Calculated properties

Formula & Space group & Case & Method & Typical spacing from one rhenium atom to the closest other rhenium atom [Å] & Typical separation of Re from its nearest W neighbour [Å] & Typical spacing from one tungsten atom to the closest other tungsten atom [Å] \\
\hline
W & Im-3m & rhenium atoms randomly occupying tungsten lattice sites, 6.0 defects per 100 lattice sites & DFT-PBEsol & 3.21 & 2.71 & 2.71 \\